| Compound | Case | Functional | Remark | Result |
|---|---|---|---|---|
| aminated monoclinic HfO2(001) with 3.8 × 10¹⁴ cm⁻² bridging NH2 and 3.8 × 10¹⁴ cm⁻² bridging OH | surface O atom (bonded to 2 Hf, and to Hf of the adsorbate; 0.4 Å below the adsorbate-free surface's top heavy atom) beside the adsorbed product of the step N-H* + HfCl4 → N-HfCl3* + HCl, adsorbate coverage of 0.95 per nm² | HSE06 ΔSCF on r²SCAN+rVV10 geometries | its lab check passed, but had no case like this; the surface is metastable, as it has a lower form; the product may have lower forms | core-level O 1s binding energy (from the vacuum level of the adsorbate-free surface, calibrated to one measured line) 534.79 eV; core-level O 1s binding-energy shift (relative to the substrate's own line) 0.10 eV |
| dried amorphous SiO2 surface with strained, exposed Si and a free OH density of 1.4 nm⁻² | surface O atom (bonded to 2 Si; 1.6 Å below the surface's top heavy atom; one of 17 alike) | r²SCAN ΔSCF on r²SCAN+rVV10 geometries | its lab check passed, but had no case like this; one small patch, and a learned potential made the glass; the surface is metastable, as it has a lower form | core-level O 1s binding energy (from the vacuum level, calibrated to one measured line) 537.91 eV; core-level O 1s binding-energy shift (relative to the substrate's own line) -0.26 eV; initial-state part of the O 1s shift (relative to the substrate's own line) 0.00 eV; final-state (screening) part of the O 1s shift (relative to the substrate's own line) -0.26 eV |
| clean (0001) face of Al2O3 in the alpha phase | O atom (bonded to C and Ti, and to Al of the surface; one of 3 alike) of intact adsorbed Ti(OiPr)4, adsorbate coverage of 0.73 per nm² | PBEsol ΔSCF on r²SCAN+rVV10 geometries | its lab check passed, but had no case like this | core-level O 1s binding energy (from the vacuum level of the adsorbate-free surface, calibrated to one measured line) 537.02 eV; core-level O 1s binding-energy shift (relative to the substrate's own line) 1.56 eV |
| hydroxylated anatase TiO2(001) at a terminal OH coverage of 4.7 nm⁻² | surface O atom (bonded to Ti, and to Ti of the adsorbate; accepting an H bond from O; level with the adsorbate-free surface's top heavy atom) beside the adsorbed product of the step O-H* + Ti(NMe2)4 → O-Ti(NMe2)3* + HNMe2, adsorbate coverage of 0.78 per nm² | r²SCAN ΔSCF on r²SCAN+rVV10 geometries | its lab check passed, but had no case like this; the real surface's full reconstruction is left out; the product may have lower forms | core-level O 1s binding energy (from the vacuum level of the adsorbate-free surface, calibrated to one measured line) 535.60 eV; core-level O 1s binding-energy shift (relative to the substrate's own line) -0.05 eV; initial-state part of the O 1s shift (relative to the substrate's own line) -0.36 eV; final-state (screening) part of the O 1s shift (relative to the substrate's own line) 0.31 eV |